* HfZr2MoN4 (hafnium zirconium molybdenum nitride) (P2/m, no. 10): PBEsol density of states within about 0.2 eV of the Fermi level 0.321 states/eV per atom
* TaNb3Co4Ge4 (tantalum niobium cobalt germanide) (P-43m, no. 215): PBEsol static dielectric constant 32.3
* HfNi6Ge (P-6m2): rev-vdW-DF2 density of states within about 0.2 eV of the Fermi level 0.487 states/eV per atom
* NaLi3Be2S4 (sodium lithium beryllium sulfide) (Cm, no. 8), at a pressure of 2 GPa: r²SCAN (remark: without LO-TO splitting) highest zone-center phonon 616 cm⁻¹